substitutional Ru on the Mo sublattice at the (211) twin boundary in C11b MoSi2, most stable solute configuration, Γ = 1/0.85 atoms/nm² / r2SCAN meta-GGA / d_min(Ru-Si) at the Ru solute: 2.48 Å / d_min(Ru-Mo) at the Ru solute: 3.07 Å / atoms-in-molecules (AIM) charge of the Ru solute atom: -0.76 e / Ru solute Voronoi volume: 13.7 Å^3
Ru on the Si site at the (101) twin boundary in C54 TiSi2, lowest-energy configuration, one solute atom per 0.80 nm² of boundary, a the shortest and c the longest lattice vector / r2SCAN meta-GGA / d_min(Ru-Si) at the Ru solute: 2.29 Å / d_min(Ru-Ti) at the Ru solute: 2.66 Å / atoms-in-molecules (AIM) charge of the Ru solute atom: -1.43 e / Ru solute Voronoi volume: 14.1 Å^3